First-principles data

DFT-r2SCAN predicts that F diffusion along the coherent interface of W(001) with TiN(001) (matched at 1:1 surface cells, rotated by 0°, TiN strained by 5.9% and 5.9%) (remark: this method missed its lab check; an idealized interface; metastable, as the host can rebuild around the defect) has a ΔE for moving the solute from its most stable bulk W site to the segregation site (negative = downhill) of -2.11 eV.